unmodified copper (111), ordered monolayer of the amine C10H6F17N (R-NH2 → RNH2*, R = 1H,1H,2H,2H-perfluorodecyl), coverage 2.6 molecules nm⁻², 1 per surface cell
functional: BEEF-vdW on rev-vdW-DF2 geometries
remark: not checked against measurements
energy change per molecule on reaction of the gas with the uncoated surface (negative if energy is released): -1.22 eV
work function of the bare surface: 4.99 eV

sapphire (alumina), carbon substitutional on aluminum neighboring hydrogen at an interstitial site, charge 0, C3 symmetry, local vibrational mode: the 2nd highest of 4, a bend or wag of H across its bond to C, 2-fold degenerate
functional: r2SCAN
harm. freq.: 1416 1/cm
harmonic frequency with the defect's H replaced by D: 1045 1/cm

Si(001)-(2×1) with all other surface sites capped by H, reaction H2S(g) → SH* + H* (dissociative adsorption) at the two atoms of one dimer (bare Si and bare Si), in-plane supercell area 2.36 nm²
functional: r2SCAN+rVV10
remark: this method missed its lab check on barriers
activation energy from the adsorbed state: 0.06 eV
transition-state energy relative to the separated reactants: -0.67 eV
reverse activation barrier with an intermediate as starting state: 2.11 eV

amorphous InGaZnO_x (In/Ga/Zn molar ratio 2/1/2), Zn atom (neighbours O at 1.93, 1.95 and 1.97 Å; H at 1.71 Å; nearest metal Zn at 2.77 Å; 1.71 Å from the defect) at interstitial H (charge -1; as H on metal; nearest metals Zn at 1.7 Å, Zn at 1.7 Å, In at 2.7 Å, In at 3.2 Å and Zn at 3.4 Å)
functional: HSE06 on r2SCAN geometries
remark: such values missed their lab check; a learned potential made the glass; usually not the lowest form at this charge
QCC C_Q for Zn-67: 9.6 MHz
asymmetry parameter η of the electric field gradient tensor: 0.31

indium zinc oxide (amorphous, 1 In per 3 Zn), O atom (bonded to 4 Zn at 1.93 to 2.04 Å), defect-free quenched configuration #4
functional: r2SCAN with semicore states
remark: such values missed their lab check; a learned potential made the glass; the sign means little, as η is near 1
electric quadrupole coupling constant C_Q of the O-17 nucleus: 1.47 MHz

MoO(CH3)Cl2···Al(CH3)2Cl product complex formed by gas-phase ligand exchange between MoOCl3 and Al(CH3)3, total electron spin 1/2
functional: ωB97X-D3(BJ)
entropy relative to the separated reactants at 298 K and 1 bar: -192.4 J/(mol K)
d(Cl–Al) of the additional bond between the reactants: 2.31 Å
Mayer bond order (MBO) of the additional Cl–Al bond linking the reactants: 0.56
Hirshfeld fragment charge (first reactant): 0.04 e
net spin population on the first reactant fragment: 0.96

polar orthorhombic (Pca21) Hf0.5Zr0.5O2 with Sc on 6.25% of the cation sites and compensating vacancies on 1.56% of the O sites, (111) film at -3% biaxial strain, one quasi-random Hf15Zr15Sc2O63 cell, lowest unconstrained path found for polarization reversal in 32 formula units
functional: r2SCAN+rVV10
remark: not checked against measurements; the path passes a structure below both polar states; its saddle is one of uniform reversal
energy barrier for polarization reversal: 17.0 meV per formula unit

β-Si3N4(0001) surface terminated with 6.0 NH2 and 6.0 NH per nm², band of the rock of NH2 bonded to Si (the lower in wavenumber of 2 such; one mode per cell) at the reacting site after the step N-MoF5* + NH3 → N-MoF4(NH2)* + HF (earlier: MoF6 binds at N-H and loses F as HF; one surface proton had also moved), 1.5 nm² per periodic cell
functional: PBEsol
remark: not checked against measurements; the product may have lower forms; less sure, as it couples to atoms that were held
IR intensity per cell from the dynamic dipole normal to the surface: 0.0 km/mol

InGaZnO4 (amorphous), H atom (neighbours Ga at 1.54 Å (which has 3 O); nearest O at 2.60 and 2.72 Å; H at 2.24 Å) at an O vacancy holding two H (charge 0; as two H on metals; the missing O was bonded to 2 In and 1 Ga; nearest metals In at 2.0 Å, Ga at 2.0 Å, In at 2.9 Å, Ga at 3.6 Å and Ga at 3.9 Å)
functional: r2SCAN
remark: such values missed their lab check, which had only other elements; a learned potential made the glass; includes a lasting rearrangement of the glass
electric quadrupole coupling constant C_Q of the ²H nucleus: 0.081 MHz
asymmetry parameter η of the electric field gradient tensor: 0.11

threefold-coordinated C atom (Si_3≡C•) near the interface of SiO2 on polar 4H-SiC faces, 0.9 Å deep in 4H-SiC, interface 2, C-face (000-1) 4H-SiC/SiO2
functional: HSE06
remark: one site in one model; this method failed its lab check
defect level (0/-1) above E_V of 4H-SiC: 1.87 eV
E_C − ε(0/-1) of 4H-SiC: 1.27 eV
(0/-1) charge transition level above the a-SiO2 VBM: 4.23 eV
E_c − E(0/-1), amorphous SiO2: 3.25 eV

Al(111) with 3.6 I/nm² on the terrace, etch step *AlI2 + *I → AlI3(g) (the Al is an adatom, and takes I from the terrace), 1.10 nm² slab cell
functional: RPBE//r2SCAN+rVV10
remark: not checked against measurements; another form of the site takes a further ligand with no barrier
E_act: 0.00 eV
reverse activation energy from the adsorbed products: 0.25 eV
overall activation barrier including product desorption (maximum energy increase from any state to a subsequent one): 0.21 eV

HCOOH* → CHOH* + O* on Rh(211)
functional: optB88-vdW//rev-vdW-DF2
remark: the same calculation in rev-vdW-DF2 missed its lab check
forward barrier E_a,fwd, referenced to the adsorbed reactant: 0.90 eV
transition-state level on the energy profile, with the gas-phase reactant as zero: -0.12 eV